PBEsol gives CaSeO4 in I41/amd a C33 of 190.5 GPa, a C44 of 35.81 GPa, a Voigt-Reuss-Hill Poisson ratio ν_VRH of 0.315, a speed of sound (longitudinal, polycrystalline) of 5.502 km/s, a polycrystalline transverse sound velocity of 2.860 km/s and a Debye characteristic temperature from elastic data of 398.3 K. PBEsol predicts that Ti3Mo3Au2 intermetallic in No. 155 has a C33 of 284.7 GPa, a C44 of 96.71 GPa, a Voigt-Reuss-Hill Poisson ratio ν_VRH of 0.321, a speed of sound (longitudinal, polycrystalline) of 5.349 km/s, a polycrystalline transverse sound velocity of 2.749 km/s and a Debye characteristic temperature from elastic data of 365.9 K. PBEsol predicts that Na2HfSO6 in No. 148 has a C33 of 302.6 GPa, a C44 of 90.85 GPa, a Voigt-Reuss-Hill Poisson ratio ν_VRH of 0.264, a speed of sound (longitudinal, polycrystalline) of 7.240 km/s, a polycrystalline transverse sound velocity of 4.101 km/s and a Debye characteristic temperature from elastic data of 629.1 K. HSE06 predicts that Pd5Pb in R32 has a C33 of 239.9 GPa, a C44 of 30.54 GPa, a Voigt-Reuss-Hill Poisson ratio ν_VRH of 0.383, a speed of sound (longitudinal, polycrystalline) of 4.005 km/s, a polycrystalline transverse sound velocity of 1.745 km/s and a Debye characteristic temperature from elastic data of 232.2 K. LDA gives CsPbBiBr6 in P312 (remark: doubtful: it relaxed to a cell whose proportions differ from the given one's by over 8%) a C33 of 14.51 GPa, a C44 of 4.68 GPa, a Voigt-Reuss-Hill Poisson ratio ν_VRH of 0.407, a speed of sound (longitudinal, polycrystalline) of 1.948 km/s, a polycrystalline transverse sound velocity of 0.772 km/s and a Debye characteristic temperature from elastic data of 76.88 K. r²SCAN gives CaSb2SnO6 in No. 146 a C33 of 73.07 GPa, a C44 of 20.96 GPa, a Voigt-Reuss-Hill Poisson ratio ν_VRH of 0.305, a speed of sound (longitudinal, polycrystalline) of 4.444 km/s, a polycrystalline transverse sound velocity of 2.356 km/s and a Debye characteristic temperature from elastic data of 308.2 K. r²SCAN predicts that TiZrGe2As2 in P4mm has a C33 of 236.1 GPa, a C44 of 56.54 GPa, a Voigt-Reuss-Hill Poisson ratio ν_VRH of 0.229, a speed of sound (longitudinal, polycrystalline) of 5.746 km/s, a polycrystalline transverse sound velocity of 3.408 km/s and a Debye characteristic temperature from elastic data of 430.6 K. PBEsol gives the magnesium ruthenium nickel carbide MgRuNi2C in No. 123 a C33 of 515.3 GPa, a C44 of 95.47 GPa, a Voigt-Reuss-Hill Poisson ratio ν_VRH of 0.283, a speed of sound (longitudinal, polycrystalline) of 6.912 km/s, a polycrystalline transverse sound velocity of 3.805 km/s and a Debye characteristic temperature from elastic data of 560.8 K. PBEsol predicts that LaPd4Ag2 intermetallic in No. 139 has a C33 of 198.3 GPa, a C44 of 34.57 GPa, a Voigt-Reuss-Hill Poisson ratio ν_VRH of 0.373, a speed of sound (longitudinal, polycrystalline) of 4.184 km/s, a polycrystalline transverse sound velocity of 1.885 km/s and a Debye characteristic temperature from elastic data of 243.1 K. PBEsol predicts that LiLaNI in No. 160 has a C33 of 64.91 GPa, a C44 of 9.84 GPa, a Voigt-Reuss-Hill Poisson ratio ν_VRH of 0.345, a speed of sound (longitudinal, polycrystalline) of 3.638 km/s, a polycrystalline transverse sound velocity of 1.771 km/s and a Debye characteristic temperature from elastic data of 208.2 K. PBEsol predicts that C3Si4Ge7 in R3m has a C33 of 245.6 GPa, a C44 of 59.21 GPa, a Voigt-Reuss-Hill Poisson ratio ν_VRH of 0.233, a Vickers hardness predicted by an empirical model of 9.637 GPa, a speed of sound (longitudinal, polycrystalline) of 6.348 km/s and a polycrystalline transverse sound velocity of 3.747 km/s. PBEsol predicts that Ta2Nb2Ru intermetallic in No. 139 has a C33 of 357.1 GPa, a C44 of 78.73 GPa, a free-carrier plasma energy averaged over all directions of 5.702 eV, a Drude ħω_p (ab-plane component) of 6.333 eV, a c-axis unscreened plasma energy of 4.162 eV and a bulk resistivity × MFP, directional mean of 9.843 10⁻¹⁶ Ω m². PBEsol gives Ag2InAlO4 in P-3m1 a C33 of 407.8 GPa, a C44 of 13.35 GPa and a Voigt-Reuss-Hill Poisson ratio ν_VRH of 0.372. PBEsol predicts that Ca2Rh intermetallic in No. 140 has a C33 of 86.47 GPa, a C44 of 15.48 GPa, a free-carrier plasma energy averaged over all directions of 4.338 eV, a Drude ħω_p (ab-plane component) of 3.929 eV, a c-axis unscreened plasma energy of 5.060 eV and a bulk resistivity × MFP, directional mean of 15.10 10⁻¹⁶ Ω m². PBEsol gives Nb4W3Mo2 intermetallic in No. 164 a C33 of 353.1 GPa, a C44 of 117.3 GPa, a Voigt-Reuss-Hill Poisson ratio ν_VRH of 0.323, a speed of sound (longitudinal, polycrystalline) of 5.495 km/s, a polycrystalline transverse sound velocity of 2.809 km/s and a Debye characteristic temperature from elastic data of 369.3 K. PBEsol gives Lu3Ag2Al intermetallic in No. 164 a C33 of 145.6 GPa, a C44 of 30.56 GPa, a free-carrier plasma energy averaged over all directions of 3.585 eV, a Drude ħω_p (ab-plane component) of 3.824 eV, a c-axis unscreened plasma energy of 3.052 eV and a bulk resistivity × MFP, directional mean of 16.03 10⁻¹⁶ Ω m².